{"compound": "orthorhombic PbHfO3", "space_group": "Ima2", "method": "PBEsol", "hole mass (harmonic mean over directions) [m_e]": 1.347}
{"compound": "PbCd2SeTe2", "space_group": "P3m1", "method": "LDA", "remark": "doubtful: the gap is so narrow that the bands may be inverted", "hole mass (harmonic mean over directions) [m_e]": 0.261}
{"compound": "cubic GeHfO3", "space_group": "Pm-3m", "system": "external pressure of 6 GPa", "method": "PBEsol", "remark": "doubtful", "hole mass (harmonic mean over directions) [m_e]": 1.617}
{"compound": "orthorhombic K2SiAs2", "space_group": "Ibam", "method": "PBEsol+D3", "hole mass (harmonic mean over directions) [m_e]": 0.812}
{"compound": "triclinic C24H16F4I2N2", "space_group": "P-1", "system": "under uniaxial strain of +2.4% in the [010] direction", "method": "r2SCAN+D3(BJ)", "hole mass (harmonic mean over directions) [m_e]": 2.816}
{"compound": "orthorhombic AlGaTe3", "space_group": "Pmm2", "method": "PBEsol", "remark": "doubtful: the gap is so narrow that the bands may be inverted", "hole mass (harmonic mean over directions) [m_e]": 0.550}
{"compound": "double perovskite LiLa2RuO6", "system": "under uniaxial strain of +2% in the [100] direction", "method": "PBEsol", "remark": "doubtful: the gap is so narrow that the bands may be inverted", "hole mass (harmonic mean over directions) [m_e]": 2.206}
{"compound": "tetragonal Pb2ZrO2Se2", "space_group": "I4/mmm", "system": "under uniaxial strain of +1% in the [110] direction", "method": "r2SCAN+SOC", "hole mass (harmonic mean over directions) [m_e]": 0.255, "energy relative to the unstrained cell [meV/atom]": 1.303, "uniaxial stress, positive in tension [GPa]": 2.020}
{"compound": "orthorhombic CH4N2O", "space_group": "P2_12_12", "system": "external pressure of 1 GPa", "method": "vdW-DF3-opt2", "hole mass (harmonic mean over directions) [m_e]": 3.674}
{"compound": "cubic Sn3As4", "space_group": "P-43m", "system": "external pressure of 2 GPa", "method": "PBEsol+D3", "hole mass (harmonic mean over directions) [m_e]": 0.311}
{"compound": "FePb2C6N6", "space_group": "P-3", "method": "HISS", "remark": "doubtful", "hole mass (harmonic mean over directions) [m_e]": 1.553}
{"compound": "monoclinic La2SiO5", "space_group": "C2/c", "system": "biaxial ε∥ = +1.5%, (001) plane", "method": "r2SCAN+SOC", "hole mass (harmonic mean over directions) [m_e]": 2.199, "energy relative to the unstrained cell [meV/atom]": 3.232, "mean in-plane stress, positive in tension [GPa]": 2.153}